At the ωB97X-V level, the pre-reaction complex of the gas-phase protolysis RuO(OH)F3 + H2O → RuO(OH)2F2 + HF (multiplicity: singlet) shows a total Hirshfeld charge on the first reactant's atoms of -0.12 e.
According to ωB97X-D3(BJ), an intermediate of the gas-phase reaction Si(OCH3)3(CH2CH2CH3) + cyclo[NHSiH2NHSiH2] → Si(OCH3)2(CH2CH2CH3)(NHSiH2NHSiH2OCH3) (singlet, with both the old and the new bonds; second reactant: a molecular model of a silazane ring of two Si; surface modeled: silicon nitride) has a total Hirshfeld charge on the first reactant's atoms of 0.04 e.